{"formula": "SrMg2Ag", "sg": "Cmcm", "case": "neutral silver monovacancy, Ag-rich", "xc": "r²SCAN", "E_f [eV]": 1.10}
{"formula": "Be2PN3", "sg": "Cmc21", "case": "neutral beryllium monovacancy, Be-rich", "xc": "r²SCAN", "E_f [eV]": 6.96}
{"formula": "Hf2CuGe", "sg": "P21/m", "case": "neutral germanium monovacancy, Ge-rich", "xc": "r²SCAN", "E_f [eV]": 3.46}
{"formula": "tungstenite (WS2)", "sg": "P63/mmc", "case": "neutral sulfur monovacancy, S-rich", "xc": "r2SCAN+rVV10", "E_f [eV]": 3.25}
{"formula": "Sc6P3Se2S", "sg": "C2/m", "case": "neutral Se vacancy, Se-rich", "xc": "r²SCAN", "E_f [eV]": 4.18}
{"formula": "Ba3SrN2F2", "sg": "Cm", "case": "neutral strontium monovacancy, Sr-rich", "xc": "r²SCAN", "E_f [eV]": 3.85}
{"formula": "delafossite AgRhO2", "case": "neutral silver monovacancy, Ag-rich", "xc": "r²SCAN", "E_f [eV]": 0.87}
{"formula": "antiperovskite Co4N", "case": "neutral nitrogen monovacancy, N-rich", "xc": "r²SCAN", "E_f [eV]": -0.05}